Computed values

Crystal; Space group; Case; Method; Remark; Result
reaction Cu(hfac)* + O* → Cu(CF3C(O)CC(CF3)O)* + OH* on Cu(111); -; hfac: hexafluoroacetylacetonate; rev-vdW-DF2; this method puts whole depositions too far uphill; reaction energy (each species adsorbed separately) 0.27 eV
amorphous SiOC (9 at.% C, no H, modeled as Si42C10O64); -; one HF molecule, lowest-energy site in one cell, centered 2.59 Å from the nearest atom of the pristine glass, shortest contact H–O 1.71 Å; r2SCAN on r2SCAN+rVV10 geometries; "not checked against measurements; the glass is a bond-switching model; for the intact gas, which may also react with the glass"; solution energy (from the free gas, negative if bound) -0.39 eV
a free-standing (110) film of 8 cation layers cut from cubic (fluorite, Fm-3m) CeO2; -; with 2 HF taken up on each face per 42 Å² cell; LDA on r2SCAN+rVV10 geometries; not checked against measurements; "surface energy (mean of both faces, relative to the crystal and free HF at 0 K) 0.00 J/m2; energy relative to the bulk cubic (fluorite, Fm-3m) phase and free HF at 0 K 1.3 meV per cation; energy change from the bare film (per HF taken up, negative if favorable) -1.738 eV"
the gas-phase reaction MoF5(NHMe) → MoF5 + NHMe; -; -; ωB97M-V//PBE0-D3(BJ) in PySCF; "not checked against measurements; unsure, as CCSD(T) disagrees"; bond dissociation enthalpy at 298 K 198.1 kJ/mol
Si DB with Si_2O backbonding near the Al2O3/Si(001) interface; -; 0.6 Å into the Si from interface 1, the upper (001) face of Si against Al2O3, total charge 0, reaction: Si-H → bare Si + H in a nearby bond; RPBE + transition-state theory with a kT/h prefactor; "one path at one site in one model; more than one step, with one saddle converged; the same calculation in HSE06 missed its lab check"; "log10 of the zero-point-corrected forward rate per second (at 125 °C) -19.8; log10 of the zero-point-corrected forward rate per second (at 400 °C) -6.2; log10 of the zero-point-corrected reverse rate per second (at 125 °C) 4.3; log10 of the zero-point-corrected reverse rate per second (at 400 °C) 8.1"
Ru(0001) with 1.0 F per nm² on its terrace; -; etch step *RuOF2 + *F → RuOF3(g) (the Ru is an adatom, and takes F from the terrace), 1.01 nm² cell; transition-state theory on r2SCAN+rVV10; "not checked against measurements; a structure isn't fully relaxed; the products lie above the transition state"; "log10 of the rate constant of crossing the barrier in s⁻¹ (25 °C) 2.1; log10 of the rate constant of crossing the barrier in s⁻¹ (250 °C) 6.5; log10 of the rate constant of crossing the barrier in s⁻¹ (600 °C) 8.8"
interstitial Al in amorphous MgAl2O4; -; ε_F = E_g/2, referenced to the VBM; PBEsol on r2SCAN geometries; "not checked against measurements; a learned potential made the glass"; most stable charge state 3 e
beta-Si3N4; -; interstitial tantalum atom (Ta_i), charge +2, spin 3/2, about S6 symmetry, nucleus: Si with 4 N at 1.72 to 1.74 Å, 4.55 Å from the atom with the most spin, mean of 6 alike; PBEsol on HSE06 geometries; the isotropic part lacks core polarization; "isotropic ²⁹Si hyperfine coupling a -0.64 MHz; axial ²⁹Si hyperfine coupling b (A∥ = a + 2b) 0.14 MHz"
the reaction CH3NH2* → CH3* + NH2* on Si-terminated CoSi2(111); -; -; optB88-vdW//rev-vdW-DF2; the same calculation in rev-vdW-DF2 missed its lab check; "activation barrier from the adsorbed reactant 1.87 eV; energy of the transition state relative to the gas-phase reactant 0.72 eV"
F-terminated Si(111) with one F per top-layer Si atom; -; "etch step (*Si)2SiF2 + HF(g) → (*Si)SiF3 + *SiH (HF breaking the Si-Si back bond; once the site has reacted with 1 F2), 1.15 nm² supercell"; HSE06-D3(BJ)//r2SCAN+rVV10 with a CCSD(T) cluster correction; "r2SCAN+rVV10 missed its lab check on barriers; an adsorbed atom starts beneath the surface"; "activation barrier (from the adsorbed state) 1.57 eV; transition-state energy (relative to the separated reactants) 1.43 eV; overall barrier (largest rise from any state to a later one) 1.57 eV"
alpha-quartz SiO2; P3221; Al on Si's site next to Ge on Si's site, charge 0, spin 1/2, about C1 symmetry, nucleus: Al with 4 O at 1.69 to 1.84 Å, part of the defect, 1.84 Å from the atom with the most spin; HSE06; HSE06, which gave the structure, may spread the hole too far; "quadrupole coupling eQVzz/h of ²⁷Al 15.6 MHz; field-gradient asymmetry η 0.37; net spin on the atom (in its Voronoi cell) -0.013 electrons; net s spin on the atom (in its PAW sphere) -0.003 electrons; net p spin on the atom (in its PAW sphere) -0.007 electrons; net d spin on the atom (in its PAW sphere) -0.004 electrons"
reaction Ir(acac)2* → Ir(acac)* + acac* on Al/Ir-terminated IrAl(110); -; acac: acetylacetonate; harmonic transition-state theory on optB88-vdW//rev-vdW-DF2; "the same calculation in rev-vdW-DF2 missed its lab check on barriers; DFT didn't follow the whole path"; "log10 of the forward rate constant in s⁻¹ (200 °C) -2.4; log10 of the forward rate constant in s⁻¹ (300 °C) 0.6; log10 of the forward rate constant in s⁻¹ (400 °C) 2.7; log10 of the backward rate constant in s⁻¹ (300 °C, per site at unit coverages) -2.8"